DFT-r2SCAN gives a RuP4(102) slab in #15 a surface formation energy of 1.27 J/m^2.
DFT (LDA) gives HgCdI4 in I-4 a cell volume per atom of 37.2 Å3/atom.
DFT-r2SCAN predicts that C36 TaZn2 in #194 has a formation energy from the elements of -0.16 eV atom⁻¹.
DFT-r2SCAN predicts that ScGaO3 in C2/m has a crystal density of 4.59 g/cc, an E_hull (compound itself excluded from the hull) of 0 meV per atom and an atomization energy per atom of 6.05 eV atom⁻¹.
DFT-r2SCAN predicts that Mg2InH2 in I4/mmm (spin-orbit: if heavy) has a phonon-limited resistivity at 300 K along the most conductive direction (r2SCAN, with any spin-orbit correction) of 6.68 uOhm cm, a ratio of worst-direction to best-direction resistivity in r2SCAN, after any SOC correction of 7.23, a phonon contribution to the resistivity at 77 K from Ziman's formula with the r2SCAN functional and any spin-orbit coupling (SOC) correction of 1.73 uOhm cm, a phonon-limited TCR at 300 K (r2SCAN, including any SOC correction) of 0.378 % per K, a Drude relaxation time at 300 K (r2SCAN, with any spin-orbit correction) of 12.4 fs and a plasma frequency ω_p (r²SCAN, with any spin-orbit correction) of 6.48 eV.
r2SCAN+rVV10 predicts that Cd2SbAs in P21/c (temperature: 300) has a κ_L,c(300 K) from DFT (r2SCAN) + phonon BTE of 0.80 W m⁻¹ K⁻¹.
DFT-r2SCAN predicts that MgIn6Te7 in #148 has a cell volume per atom of 29.8 Å3/atom.
Boltzmann equation in PET-MAD, on a structure that the potential relaxed and DFT didn't gives BaSiO3 in #15 (temperature: 300) a directionally averaged lattice contribution to the thermal conductivity at 300 K (MLFF + BTE) of 2.45 W m⁻¹ K⁻¹, a κ_L along the highest-κ_L direction (BTE, MLIP, 300 K) of 2.60 W m⁻¹ K⁻¹, a lattice thermal conductivity along the least conductive direction at 300 K (BTE, machine-learned potential) of 2.33 W m⁻¹ K⁻¹, a ratio of largest to smallest principal lattice thermal conductivity at 300 K from the phonon Boltzmann equation with a machine-learnt potential of 1.12, an orientation-averaged phonon thermal conductivity at 300 K excluding phonon-isotope scattering (BTE with MLIP force constants) of 2.46 W m⁻¹ K⁻¹ and a mean relative phonon linewidth at 300 K (BTE, machine-learning potential) of 2.05 %.
r2SCAN+rVV10 predicts that LiAuGa2Te4 in I-4 has a formation energy from the elements of -0.47 eV atom⁻¹.
r2SCAN+U predicts that CdMn3Sb4O14 in #152 (remark: the magnetic order is undecided) has a net magnetic moment μ of 0.23 μ_B/atom.
r2SCAN with independent particles and HSE06's gap gives β-MgMoO4 in #12 a ν_d of 30.4, a spread in the absorption edge across light polarizations of 0.18 eV, an ε_∞ (IPA) of 3.75, a theoretical maximum solar cell efficiency for a film 500 nm thick of 0.0 % and an α at λ = 589 nm of 0.00 per μm.
r2SCAN+rVV10 predicts that HfSe3 in #11 (temperature: 300) has a phonon thermal conductivity κ_ph in the direction where it is highest, from the Boltzmann equation with r2SCAN at 300 K of 8.51 W m⁻¹ K⁻¹, a mean κ_lat at 300 K with no phonon–isotope scattering (r2SCAN phonon BTE) of 4.67 W m⁻¹ K⁻¹, a four-phonon (4ph) share of scattering among the phonons responsible for heat transport at 300 K from the Peierls–Boltzmann equation in r2SCAN of 11.0 %, a thermal-conductivity-weighted median phonon mean free path at 300 K from r2SCAN BTE calculations of 39.1 nm, a κ_L along a at 300 K (BTE, r2SCAN) of 4.43 W m⁻¹ K⁻¹ and a lattice thermal conductivity along the b axis at 300 K (BTE, r2SCAN) of 8.51 W m⁻¹ K⁻¹.